Computed values

1. PTeSbSe2, two-dimensional crystal, on the lattice of PTeAsSe2: HSE06 (remark: doubtful) ionisation energy 4.9 eV
2. In2GaAlP4 (Pm): HSE06 calculated minimum direct energy gap 1.930 eV
3. VMoHfC2 (R3m, rhombohedral): PET-OMat-S (machine-learned potential) compression modulus 220 GPa
4. rhombohedral In2O3, +3% shear strain between [1-100] and [0001]: PBEsol (remark: doubtful) hole eff. mass (directional harmonic avg.) 1.557 m₀